amorphous Al2O3 with 7.2×10¹⁴ OH/cm², reaction O-H* + APTES → O-Si(OEt)2(C3H8N)* + EtOH (APTES = (3-aminopropyl)triethoxysilane), 1.11 nm² supercell, gas pressure 10 Pa; transition-state theory on r2SCAN+rVV10 (remark: not checked against measurements; one patch of a glass that a learned potential made; the slab has a lower form); Ea for desorption of the gaseous product (Arrhenius, 250 °C) 0.90 eV; log10 of the product desorption prefactor in s⁻¹ (250 °C) 17.2; log10[k_des(product) (s⁻¹)] at 250 °C 8.5
amorphous SiO2 with 4.1×10¹⁴ OH/cm², reaction OH* + toluidine → C7H8N* + H2O (toluidine = p-toluidine), 1.45 nm² supercell, gas pressure 10 Pa; transition-state theory on HSE06-D3(BJ)//r2SCAN+rVV10 (remark: not checked against measurements; one patch of a glass that a learned potential made; the slab has a lower form); Ea for desorption of the gaseous product (Arrhenius, 250 °C) 0.39 eV; log10[k_des(product) (s⁻¹)] at 250 °C 11.8